Simulation summary

| Formula | Case | Theory | Remark | Result |
|---|---|---|---|---|
| second intermediate in the aqueous cleavage of the Si-O bond of Si(NH2)2(OH)-OSiH3 (a cluster model of silicon oxynitride) by HF with H3PO4 | 3 further explicit waters, etchant at 1 mol/L, its parts already together, associative path; at this point: adduct | B3LYP-D4/C-PCM | - | interatomic distance r(Si-O) for the bond to the departing group 1.636 angstrom; new Si–F bond length 1.640 angstrom; angle of the new bond relative to the bond to the leaving group 117 deg |
| Ru(0001), with a quarter layer of O in hcp hollows (2×2) | recoil ejection of O from the surface, O recoil perpendicular to and away from the surface, outermost site, 3 O–Ru surface bonds, cell area 1.01 nm², 0 K | DFT-r2SCAN | - | mean O-Ru bond length between it and the substrate before the kick 2.00 angstrom; initial Bader charge of the O recoil atom -0.87 e; mean Bader charge on the bonded Ru neighbors before the kick 0.22 e |
| silicon (100) surface, initially bare with p(2×2) buckled dimers, with 10.2 × 10¹⁴ S atoms/cm² adsorbed | surface unit cell of 1.18 nm² | r²SCAN+rVV10 | a rebuilt layer, which a real surface needn't reach | mean Bader charge before modification of surface Si bonded to 1 S of the added atoms 0.02 e; mean Si–Si back-bond length before modification, for back bonds that stay intact, surface Si bonded to 1 of the added S 2.369 angstrom; mean bond distance from surface Si carrying 1 added S to its back-bonded Si neighbours, intact bonds, after modification 2.363 angstrom |
| clean (-111)-oriented monoclinic HfO2 surface | surface Hf atom (bonded to 6 O, and to O of the adsorbate; 1.4 Å below the adsorbate-free surface's top heavy atom; one of 2 alike) beside reacted CF3COOH (split into C2F3O2 (on Hf) and H (on O)), surface coverage 0.76 nm⁻² | r²SCAN+rVV10 | other products may be lower | length of the shortest hafnium–oxygen bond 2.05 angstrom; Hf-O bond length (max) 2.20 angstrom; Hf–O(ads) bond length 2.19 angstrom |